DFT results

r²SCAN run on Cs₂PtF₆ (P3̄m1, trigonal) finished: vibrational free energy F_vib at T = 50 K = 43 meV per atom, vibrational free energy F_vib at T = 100 K = 37 meV per atom, vibrational free energy F_vib at T = 200 K = 17 meV per atom, vibrational free energy F_vib at T = 298 K = -12 meV per atom, vibrational free energy F_vib at T = 600 K = -143 meV per atom, vibrational free energy F_vib at T = 1000 K = -375 meV per atom
r2SCAN+rVV10 run on BaCaZnP2 (Cmc21), at 600 K finished: median heat-carrier MFP = 15 nm, median group velocity of heat-carrying phonons = 2.0 km s⁻¹, thermal-conductivity-weighted median phonon lifetime = 6.8 ps
r²SCAN run on Zr₅Sb₃S (P6₃/mcm, hexagonal), at 300 K (remark: metallic, and in good metals electrons carry most of the heat; the lattice part leaves out scattering by electrons, so may be too high) finished: lattice contribution to the thermal conductivity = 3.6 W/m·K, lattice contribution to thermal conductivity in the isotopically pure limit = 3.8 W/m·K, phonon thermal conductivity κ_ph in grains of size 100 nm = 2.9 W/m·K, phonon thermal diffusivity D_ph = 1.9 mm²/s, heat capacity at constant volume (C_v) = 1.87 MJ/(m³ K), heat-capacity-weighted anharmonic linewidth (% of frequency) = 1.2
r²SCAN run on akimotoite (MgSiO3) (R-3) finished: wavenumber shift per unit pressure of the highest-lying mode = 4.3 cm-1/GPa, Grüneisen parameter of the highest-frequency mode = 1.13, minimum mode Grüneisen parameter for frequencies at or above 50 cm-1 = 0.75, B_0 = 210 GPa [experiment: bulk modulus 212 GPa (ilmenite structure, 298 K, adiabatic)]